First-principles data

Calculations on the 99Ru Mössbauer spectrum of Y₂ZrRu₃ in #65 with r2SCAN meta-GGA yield an average isomer shift relative to Ru metal of -0.14 mm/s.
Calculations on the 99Ru Mössbauer spectrum of Ru₆ZnGa₅ in #65 with r2SCAN meta-GGA yield an average isomer shift relative to Ru metal of -0.57 mm/s.